Compound, System, Functional, Remark, "Fermi level, counted upwards from the conduction band minimum, at which the ion takes two electrons and parts into a neutral O vacancy and a distant ion (charge +1) [eV]"
F occupying the oxygen site in amorphous 3:2:1 In-Ga-Zn oxide, "parent site O, CN = 3: Ga (1.82 Å), Zn (1.88 Å), In (2.14 Å)", DD-PBE0, a learned potential made the glass; not checked against measurements; one site in one model, 0.18
Cl dopant at the O site of amorphous In-Zn-O with cation ratio In:Zn = 1:1, avg. over sites, HISS, "a learned potential made the glass; not checked against measurements; the sites that gave a value needn't be typical; some of the neutral vacancies are shallow in r2SCAN, and may ionise in a larger cell", 0.61
Cl on O's site in amorphous InGaZnO4, "at an O site originally bonded to Ga at 1.89 Å, Ga at 1.89 Å, In at 2.20 Å", r2SCAN, a learned potential made the glass; not checked against measurements; one site in one model, 0.37
Cl occupying the oxygen site in amorphous 1:3:6 In-Ga-Zn oxide, host O site with Ga/Zn/Zn/In neighbours originally at 1.85/1.96/2.05/2.63 Å, DD-PBE0, a learned potential made the glass; not checked against measurements; one site in one model, 0.03
F on O's site in amorphous In-Ga-Zn oxide (In:Ga:Zn = 10:1:1), mean over sites, DD-PBE0, "a learned potential made the glass; not checked against measurements; the sites that gave a value needn't be typical; some of the neutral vacancies are shallow in r2SCAN, and may ionise in a larger cell", 0.58
F on O's site in amorphous Ga-Zn oxide (Ga:Zn = 1:2), "at an O site originally bonded to Ga at 1.82 Å, Zn at 1.92 Å, Zn at 1.99 Å", DD-PBE0, a learned potential made the glass; not checked against measurements; one site in one model, -0.20
F dopant at the O site of amorphous Ga-Zn-O with cation ratio Ga:Zn = 1:1, at an O position whose bonds measured 1.83 and 1.84 Å to Ga and 1.98 Å to Zn before the defect was introduced, HISS, a learned potential made the glass; not checked against measurements; one site in one model; includes a lasting rearrangement of the glass, -0.40
F occupying the oxygen site in amorphous 3:1:1 In-Ga-Zn oxide, "oxygen position formerly bound to one gallium (2.00 Å) and three indium atoms (2.19, 2.32, 2.34 Å)", HISS, a learned potential made the glass; not checked against measurements; one site in one model, 1.30